Calculated properties

## MgSiTeO6 (P-31c), (10-10) surface, ending in SiO2 (out of SiTeO2) over 2 O, Te (out of SiTeO2) and 2 O
r2SCAN meta-GGA results
surface energy per unit area: 1.6 J m-2

## high-temperature clinoenstatite (MgSiO3) (C2/c), P on Si's site
HSE06 hybrid DFT results
(1+/1−) charge transition level above the VBM: 5.06 eV
(1+/1−) charge transition level below the CBM: 1.52 eV

## hafnium(IV) oxide (HfO$_2$) (#29), tungsten at the hafnium position (WHf)
HSE06 hybrid DFT results
remark: some electrons of W_Hf(-6) may be the host's own; W_Hf(-6) may not be converged; the host may rearrange around W_Hf(-6)
net magnetic moment of the defect with charge -6: 0 μ_B

## antiperovskite PtFe$_3$N, (100) slab, terminated by Fe$_2$N over FePt
r2SCAN meta-GGA results
E$_{vac}$ − E$_F$: 4.1 eV

## ZrMnP (Pnma), (001) surface, ending in Mn over P
r2SCAN meta-GGA results
E$_{vac}$ − E$_F$: 3.9 eV

## Na$_3$SiSe$_4$ (#14), silicon vacancy defect (VSi), site 4e at 0.11 0.22 0.03
r²SCAN+rVV10 with HSE06 band edges results
remark: further charges may be stable
zero-phonon line (ZPL) for hole capture at q = -1: 1.92 eV
Franck-Condon shift d$_{FC}$ for capture of a hole by a center of charge -1: 0.81 eV
average vibrational quantum for hole capture by a center of charge -1: 17 meV
Huang–Rhys factor (lower bound) for hole capture in the -1 charge state: 49.2
classical hole capture barrier (q = -1): 0.37 eV
luminescence band maximum for radiative capture of a hole by the defect with charge -1: 1.10 eV

## ScInSi$_2$O$_7$ (#12), configurationally random alloy
HSE06 hybrid DFT results
calculated electronic band gap: 5.5 eV

## alpha-quartz germanium(IV) oxide, hafnium-hydrogen pair ($\mathrm{Hf_{Ge}}$–$\mathrm{H_{i}}$)
HSE06 hybrid DFT results
remark: the host may rearrange around Hf_Ge–H_i(-1); the host may rearrange around H_i(-1)
pairing energy (energy released on pairing) for $\mathrm{Hf_{Ge}}^{0}$ + $\mathrm{H_{i}}^{1-}$ -> ($\mathrm{Hf_{Ge}}$-$\mathrm{H_{i}}$)$^{1-}$: 0.60 eV

## Ga$_2$Au$_2$AgCa (#164), (10-10) slab, terminated by AuGa over AuGa and, on the other side, terminated by CaAg over AuGa
r2SCAN meta-GGA results
averaged surface energy E$_{surf}$: 1.11 J m-2
mean direction-averaged surface stress (tensile positive): 0.7 N/m

## Ag2ScGaSe4 (I-4), (110) surface, ending in AgGaSe2 over Se, from the bulk band edges
r²SCAN+rVV10 results
E$_{vac}$ − E$_{CBM}$: 4.4 eV

## In$_4$HgAs$_4$Se (#160), mercury-on-indium antisite defect (HgIn), site 3a at 0 0 0.6
r²SCAN+rVV10 with HSE06 band edges results
(0/1−) charge transition level above the VBM: 0.03 eV
(0/1−) charge transition level below the CBM: 0.27 eV

## Ca$_3$SbBO$_3$ (#194), boron vacancy defect (VB)
r²SCAN with HSE06 band edges results
remark: further charges may be stable
zero-phonon line for electron capture in charge state -2: 1.89 eV
reorganization energy for electron capture by the q = -2 defect: 0.73 eV
mean phonon energy ħω for electron capture at q = -2: 55 meV
lower bound on the Huang–Rhys factor S for electron capture in charge state -2: 13.2
classical CC-diagram barrier to nonradiative electron trapping by a defect of charge -2: 0.46 eV
PL band maximum ħω_max for radiative capture of a CBM electron in charge state -2: 1.16 eV